DFT results

CH2OH_ad on the molybdenum (321) facet already bearing Cp ligands at a surface density of 2.4 nm⁻², surface cell area 1.67 nm² by rev-vdW-DF2 (remark: the layer has a lower arrangement that the search missed) → minimum adsorbate–surface C–Mo distance 2.31 Å, minimum adsorbate–surface O–Mo distance 2.28 Å, maximum C–H bond distance in the adsorbate 1.11 Å, C–O bond length in the adsorbate 1.45 Å, O–H bond length in the adsorbate 1.01 Å